With DFT (r2SCAN), we obtain for BiSn2Au3 (P21/m, monoclinic) a nearest neighbours (Au–Sn) of 2.81 Å and a nearest neighbours (Au–Bi) of 2.93 Å. Calculations on SnPdEr (Pnma, orthorhombic) with DFT (r2SCAN) yield a nearest neighbours (Pd–Sn) of 2.67 Å and a nearest neighbours (Er–Pd) of 3.07 Å.